Computed values

| Formula | Case | Theory | Remark | Oxygen-17 quadrupolar coupling C_Q [MHz] | Asymmetry parameter η of the electric field gradient tensor |
|---|---|---|---|---|---|
| amorphous InGaZnO4 of low density (5.24 g/cm³) | O atom (bonded to 1 In and 2 Ga; 2.43 Å from the defect) at an O vacancy holding one H (charge -1; as H on metal; the missing O was bonded to 2 In, 1 Ga and 1 Zn; nearest metals Zn at 1.8 Å, Ga at 1.9 Å, In at 2.0 Å, In at 2.6 Å and In at 3.8 Å) | DFT-r2SCAN | such values missed their lab check; a learned potential made the glass; it may ionize in a larger cell; metals trap two of the electrons, and in HSE06 such forms are almost never as stable as charge +1 | 4.38 | 0.37 |